{"compound": "Li2BaGeSTeSe2", "space_group": "#8", "method": "GGA-PBEsol", "formation energy [eV/atom]": -1.10}
{"compound": "CoNi3PbGe", "space_group": "P3m1", "method": "LDA", "remark": "doubtful: it includes the strain energy of another functional's geometry", "formation energy [eV/atom]": 0.01}
{"compound": "Ti2SiSbTe2", "space_group": "P-4m2", "method": "r2SCAN+D3(BJ)", "formation energy [eV/atom]": -0.55}
{"compound": "Sc2Fe9Ga", "space_group": "#123", "method": "LDA", "remark": "doubtful: it includes the strain energy of another functional's geometry", "formation energy [eV/atom]": 0.02}
{"compound": "Ti2Zn3Al3", "space_group": "Pmmm", "method": "GGA-PBEsol", "formation energy [eV/atom]": -0.38}
{"compound": "SrCo2Ga5", "space_group": "Immm", "method": "LDA", "remark": "doubtful: it includes the strain energy of another functional's geometry", "formation energy [eV/atom]": -0.41}
{"compound": "Sn4Zn4Te3Se5", "space_group": "#8", "method": "BEEF-vdW", "remark": "doubtful: it includes the strain energy of another functional's geometry", "formation energy [eV/atom]": -0.37}
{"compound": "HfTi2N2", "space_group": "#71", "method": "LDA", "remark": "doubtful: it includes the strain energy of another functional's geometry", "formation energy [eV/atom]": -1.90}
{"compound": "Hf3ZrO8", "space_group": "#65", "method": "GGA-PBEsol", "formation energy [eV/atom]": -3.49}
{"compound": "Cd7ZnSeTe7", "space_group": "#160", "method": "GGA-PBEsol", "formation energy [eV/atom]": -0.39}
{"compound": "CsVSe2", "space_group": "C2/c", "system": "spins ferromagnetic", "method": "mBEEF", "remark": "doubtful: it includes the strain energy of another functional's geometry", "formation energy [eV/atom]": -1.11}
{"compound": "In2Al2SeS3", "space_group": "C2/m", "system": "C2/m order with 60% unlike pairs", "method": "r²SCAN", "formation energy [eV/atom]": -0.92}
{"compound": "SrCuO2", "space_group": "#65", "method": "SevenNet-l3i5 (machine-learned potential)", "formation energy [eV/atom]": -1.66}
{"compound": "YAlTa2O8", "space_group": "P2", "method": "GGA-PBEsol", "formation energy [eV/atom]": -3.13}
{"compound": "Ta6PtAl", "space_group": "#200", "method": "HSE", "remark": "doubtful: it includes the strain energy of another functional's geometry", "formation energy [eV/atom]": -0.36}
{"compound": "Co4Pd4Ni", "space_group": "I4/mmm", "method": "MACE-MPA-0 (machine-learned potential)", "formation energy [eV/atom]": 0.04}